r2SCAN meta-GGA run on CrTlGeSeS₃ in P1̄ finished: lowest antisite pair formation energy = 1.88 eV